With r2SCAN meta-GGA, we obtain for orthorhombic Zn2InSc3N2 (space group #38) an average nearest-neighbor distance around In (CN = 2) of 2.645 Å.